Calculated properties

crystal & space group & system & method & remark & result \\
\hline
Si2N2O & Cmc21 & V migration by the interstitial mechanism, path: the lowest for long-range travel along one line, charge +2 & DFT (PBEsol) & not checked against measurements & Em 0.71 eV \\
aluminum nitride (AlN) & - & Sr_Al defect, charge +1, spin 1, about Cs symmetry, nucleus: Sr with 5 N at 2.28 to 2.90 Å, part of the defect, 2.3 Å from the atom with the most spin & r2SCAN on HSE06 geometries & the isotropic part lacks core polarization & isotropic ⁸⁷Sr hyperfine coupling constant -16.6 MHz; axial hyperfine constant b(⁸⁷Sr) (with A∥ = a + 2b) -5.54 MHz \\
rutile stannic oxide & P42/mnm & F_O-Zn_Sn pair, charge 0, spin 1/2, about Cs symmetry, nucleus: Sn with 6 O at 2.06 to 2.07 Å, 4.81 Å from the atom with the most spin, mean of 2 alike & r2SCAN on HSE06 geometries & - & atomic spin population (Voronoi partitioning) 0.000 electrons \\
aqueous conversion of [Cu(C6H5O3)(H2O)4]⁺ (octahedral, doublet, ligand bound by 1 carbonyl O and 1 phenolic O) to [Cu(C6H5O3)(H2O)3]⁺ (square pyramidal, doublet, ligand bound by 1 carbonyl O and 1 phenolic O) & - & balanced by liquid water; ligand, in any protonation state: maltolate & ωB97M-V/SMD//B3LYP-D4 with no outer waters & not checked against measurements & ΔG° at 25 °C -3.6 kJ/mol \\
zinc(II) oxide (ZnO) & - & Re_Zn defect, net magnetization 1 μB (q = +4), 2 μB (q = +3) & HISS & an unsure charge correction; this method missed its lab check & (+4/+3) level relative to the valence band maximum 0.30 eV; (+4/+3) level's depth below the conduction band minimum 3.16 eV \\
diamond (carbon) & - & Ir_C defect, charge 0, spin 1/2, about C3v symmetry, nucleus: C with 4 C at 1.54 to 1.56 Å, 3.08 Å from the atom with the most spin, mean of 3 alike & DD-PBE0 on HSE06 geometries & - & carbon-13 contact hyperfine coupling 8.42 MHz; ¹³C anisotropic hyperfine parameter b (A∥ = a + 2b) 0.61 MHz; atomic spin population (Voronoi partitioning) 0.005 electrons \\
a-InGaZnO (In:Ga:Zn = 3:1:1) & - & O atom (bonded to 3 In; 3.08 Å from the defect) at interstitial H (charge -1; as a hydroxyl; nearest metals Ga at 2.5 Å, In at 2.6 Å, In at 2.6 Å, Ga at 2.6 Å and In at 3.1 Å) & HSE06 on r2SCAN geometries & such values missed their lab check; a learned potential made the glass; metals trap two of the electrons, and in HSE06 such forms are almost never as stable as charge +1 & ¹⁷O NMR quadrupolar coupling parameter C_Q 4.75 MHz \\
NiCp(NO) adsorbed on Ni-terminated δ-Ni2Si(100) (axes b < a < c) precovered with 15.3 Si per nm² & - & in-plane cell area 1.05 nm² & optB88-vdW//rev-vdW-DF2 & the same calculation in rev-vdW-DF2 missed its lab check on clean surfaces; an adsorbate's ring lies on the surface, and has nearly left its metal; it binds differently on the clean surface & E_ads − E_ads(clean surface), positive if weaker 0.13 eV \\
MnP-type NiSi (111) twin boundary with Mn in place of Si & - & GB solute coverage = 2.63 atoms nm⁻² & r2SCAN + Landauer transport & this method missed its lab check on pure metals' clean boundaries; the solute hardly binds there; the solute's site lies off the boundary plane; the solute changed the boundary's structure; what a magnetic solute adds depends strongly on the functional; may not be converged & solute contribution to the specific grain boundary resistance 0.26 fΩ m²; ASR (area-specific resistance) 1.81 fΩ m²; mean electron reflection probability 52.6 %; conductance per area from the Landauer formula 0.2904 ×10¹⁵ S/m² \\
polar orthorhombic hafnium dioxide & Pca21 & Ti_Hf-O_i pair, charge +1, spin 1/2, about C1 symmetry, nucleus: O with 3 Hf at 2.06 to 2.14 Å, 2.59 Å from the atom with the most spin & HSE06 hybrid DFT & this charge is never the stable one; the electron may be partly the host's own & ¹⁷O Fermi contact term -5.28 MHz; anisotropic ¹⁷O hyperfine coupling constant b (A∥ = a + 2b) -3.69 MHz; CQ(¹⁷O) 2.31 MHz; quadrupole asymmetry parameter 0.20; atomic spin population (Voronoi partitioning) 0.020 electrons; local s-channel spin population (PAW-sphere projection) 0.001 electrons \\
a-InGaZnO (In:Ga:Zn = 1:4:1) & - & O atom (bonded to 2 In and 1 Ga at 1.89 to 2.16 Å), defect-free, melt-quenched sample 4 & r2SCAN meta-GGA & such values missed their lab check; a learned potential made the glass & ¹⁷O NMR quadrupolar coupling parameter C_Q 5.09 MHz; η (EFG) 0.70 \\
amorphous Ga-Zn oxide (Ga:Zn = 5:1) & - & O atom (bonded to 3 Ga; 2.53 Å from the defect) at interstitial H (charge -1; as H on metal; nearest metals Ga at 1.6 Å, Ga at 1.6 Å, Ga at 2.9 Å, Ga at 3.0 Å and Ga at 3.3 Å) & HSE06 on r2SCAN geometries & such values missed their lab check; a learned potential made the glass; usually not the lowest form at this charge & ¹⁷O NMR quadrupolar coupling parameter C_Q 5.44 MHz \\
initially clean Rh(100) after adsorption of 7.0 F atoms per nm² & - & reaction 1/2 F2(g) → F(surface), surface area of 1.15 nm² per cell & RPBE//r2SCAN+rVV10 & r2SCAN+rVV10 missed its lab check & mean ΔE_rxn from zero up to this coverage -2.43 eV; average ΔE of reaction over the coverage range from 3.5 per nm² to the present coverage -2.39 eV \\
initially clean Ru(10-10) after adsorption of 4.4 H atoms per nm² & - & removal of one surface atom as Ru(g), surface area of 0.92 nm² per cell & RPBE//r2SCAN+rVV10 & not checked against measurements; an upper bound; its electronic state is in doubt; r2SCAN+rVV10's magnetism here may be an artefact & energy of removal at the most favourable site found, using surface ligands where any are needed 6.95 eV \\
twofold-coordinated N with a dangling bond (bonded to two Si) near Si3N4/GaN interfaces on polar GaN faces & - & 2.7 Å into the amorphous Si3N4 from interface 1, the Ga face, (0001), of GaN against Si3N4, total charge 0, reaction: N-H + H′2 → N-H′ + HH′ & RPBE & one path at one site in one model; only one step of a longer route, starting from an intermediate; not checked against measurements & forward activation energy 1.23 eV; energy of the final state relative to the initial state 0.00 eV \\
single W-for-Ti substitution 0.4 Å under the mixed Si–Ti termination of TiSi(210) & - & unit-cell axes b < c < a & BEEF-vdW on rescaled rev-vdW-DF2 geometries & the same calculation in rev-vdW-DF2 missed its lab check on pure metals; not fully relaxed & substitutional formation energy E_form (W supplied by solid tungsten, Ti removed to solid titanium) 1.15 eV; segregation energy E_seg with respect to the same type of site at a depth of 5.1 Å (negative if this site is favoured) -0.16 eV \\
outward N diffusion at NiAl(110) (Al/Ni termination) & - & weakest-bound of 4 N adatoms per supercell (5.7 atoms/nm²), from its preferred site 2.15 to 4.3 Å below the surface to its preferred subsurface site in the top 2.15 Å, others still adsorbed & RPBE on rescaled rev-vdW-DF2 geometries & not checked against measurements & overall barrier height excluding zero-point energy 0.08 eV \\
reaction Ir(EtCp)(CO)2* → Ir(EtCp)(CO)* + CO* on Ir(111) precovered with 5.6 CO per nm² & - & in-plane cell area 1.61 nm² & rev-vdW-DF2 & this method missed its lab check on clean surfaces' barriers; any barrier to entering the layer is left out & apparent activation barrier, referenced to the gas-phase reactant -2.62 eV \\
zinc-blende BP & F-43m & interstitial Al, charge +2, 1 unpaired electron, no free-carrier scattering, 1e20 defects/cm³ & PBEsol (partly with r2SCAN force constants) + T-matrix and Boltzmann transport & the same calculation in r2SCAN missed its lab check on dopants that give free carriers; leaves out scattering by the defect's spin or reorientation; from a small supercell, whose images affect the defect strongly; sensitive to a small gap between the defect's levels & lattice contribution to thermal conductivity at 300 K including boundary scattering with Lb = 20 nm 24.6 W m⁻¹ K⁻¹; lattice contribution to thermal conductivity at 300 K including boundary scattering with Lb = 100 nm 54.0 W m⁻¹ K⁻¹; lattice contribution to thermal conductivity at 300 K including boundary scattering with Lb = 1000 nm 111 W m⁻¹ K⁻¹ \\
non-crystalline As2Se3 & - & reaction As-As + H2 → As-H + H-As of one molecule with one As-As bond, at one 2.54 Å bond picked for a low product, with the attacked As bonded to 2 Se and 1 As, and the leaving As to 2 Se and 1 As at angles of 84° and 114° to the bond & r2SCAN+rVV10 & barely checked against measurements; a learned potential made the glass; probably about 0.2 eV too low, to judge by coupled cluster on molecules; a higher saddle may lie on the way & transition-state energy relative to the gas-phase molecule and pristine glass 1.81 eV; barrier height from the molecule's lowest-energy configuration adjacent to the bond 1.74 eV \\
vanadium on Mo's site beside O on Te's site in free-standing monolayer 2H-MoTe2 & - & - & HSE06 hybrid DFT & a hybrid suits the metal reservoir poorly; not checked against measurements & formation energy when neutral (from bcc V, O2 gas, bcc Mo and solid Te) -1.69 eV \\
(2×1)-reconstructed Ge(100) surface with each dimer capped by one SH and one H and all SH on the same side of the row & - & band of the bend of SH bonded to Ge (2 modes per cell) at the reacting site after the step S-H* + Hf(NMe2)4 → S-Hf(NMe2)3* + HNMe2, in-plane cell area of 1.3 nm² & DFT (PBEsol) & not checked against measurements; the product may have lower forms; rough, from few k-points & infrared intensity per cell, sum of the two in-plane polarizations 310 km/mol \\
4H-SiC & P63mc & Mg on Si's site next to vanadium (V, which isn't a vacancy) on Si's site, 4H polytype, charge -2, spin 1/2, on the quasi-cubic site of Si and the quasi-cubic site of Si, about C1 symmetry, nucleus: V with 4 C at 1.85 to 2.01 Å, part of the defect and with the most spin & DD-PBE0 on HSE06 geometries & not checked against measurements & ⁵¹V nuclear quadrupole coupling constant (NQCC) -4.26 MHz \\
reactant complex of the gas-phase protolysis MoO2(acac)2 + CH3OH → MoO2(CH3O)(acac) + Hacac & - & singlet; Hacac: acetylacetone (enol), acac: acetylacetonate & ωB97X-D3(BJ) & - & H-O internuclear distance for the bond formed in going from reactants to products 1.89 Å; Mayer bond order (MBO) of the H–O bond created during the reaction 0.00 \\
(C5H5)Hf(N(CH3)2)(a) → Hf(N(CH3)2)(a) + C5H5(a) over Hf/N-terminated HfN(100) & - & - & rev-vdW-DF2 & this method missed its lab check; close to its periodic image, so may depend on the cell's size & activation energy from the adsorbed reactant 1.92 eV \\
Ag(111) (clean surface) & - & ordered monolayer of the phosphonic acid C8H19O3P (R-PO(OH)2 → RPO3* + H2, R = octyl), molecules packed at 4.63 per nm², 1 to a cell & rev-vdW-DF2 & not checked against measurements & average reaction energy per adsorbate (uncoated surface and gas as reference, negative = favourable) -0.15 eV; area-normalised energy of reaction between the uncoated substrate and the vapour (negative when exothermic) -0.7 eV/nm²; work function of the surface without the monolayer 4.77 eV \\
gas-phase dissociative attachment (e + Sb(NCO)3 → NCO⁻ + Sb(NCO)2) & - & - & CCSD(T)//ωB97X-D3(BJ) & not checked against measurements & 0 K thermochemical threshold energy -0.12 eV \\
elementary step N2H4* → NH2NH* + H* on C6H6-covered Mo(110) with 1.1 preadsorbed C6H6 per nm² & - & in-plane cell area 1.75 nm² & RPBE//rev-vdW-DF2 & the clean surface's cell may differ in width & difference in gas-referenced transition-state energy between the covered and clean surfaces (covered − clean) 0.16 eV \\
gaseous Si(tBu)Cl2 & - & name: (tert-butyl)dichlorosilicon & binary-encounter-Bethe (BEB) theory on G0W0 levels//ωB97X-D3(BJ) & not checked against measurements & total electron-impact ionization cross section at 70 eV 21.7 Å²; total electron-impact ionization cross section at 100 eV 20.8 Å²; total electron-impact ionization cross section at 200 eV 16.0 Å²; total electron-impact ionization cross section at 500 eV 9.16 Å²; total electron-impact ionization cross section at 1000 eV 5.49 Å² \\
gallium(III) nitride (GaN) & - & F_N-Mn_Ga pair, global-minimum configuration found for each charge state & DD-r2SCAN & not checked against measurements & lowest eigenvalue of the elastic dipole tensor in charge state +1, with the Fermi level at the VBM (positive for lattice expansion) 8.5 eV; middle eigenvalue of the elastic dipole tensor, charge state +1, EF at the valence band maximum (positive for lattice expansion) 11.7 eV; highest elastic dipole principal value for the defect with charge +1, Fermi level at the top of the valence band (expansion positive) 12.4 eV \\
a Ga dangling bond (backed by three N) near the interface of HfO2 on GaN(0001) & - & 0.7 Å into the GaN from interface 1, the Ga face, (0001), of GaN against HfO2, total charge 0, reaction: Ga• + HF → Ga-F + H & r2SCAN+rVV10 & one path at one site in one model; the released atom ends up bonded, not free; not checked against measurements & IS energy referenced to the separated reactants, neutral dangling bond and gas-phase HF -0.50 eV; transition-state energy, ETS, with the bare neutral dangling bond and HF in the gas phase as the energy zero 0.25 eV \\
a-InGaO (In:Ga = 1:2) & - & Ga atom (neighbours O at 1.86, 1.88, 1.89 and 1.89 Å; H at 2.06 Å; nearest metal Ga at 3.13 Å; 2.06 Å from the defect) at an O vacancy with one H 3.7 Å away (charge 0; as H on metal; the missing O was bonded to 3 Ga; the metals nearest to the vacant site are Ga at 1.8 Å, Ga at 1.9 Å, In at 2.7 Å, Ga at 2.9 Å and Ga at 3.8 Å) & r2SCAN meta-GGA & a learned potential made the glass; this form is never the stable one in HSE06 & l = 0 component of the spin population in the atom's PAW augmentation sphere 0.009 electrons; p-projected spin density integrated over the atomic PAW sphere 0.009 electrons; d contribution to the atomic spin moment inside the PAW sphere 0.001 electrons \\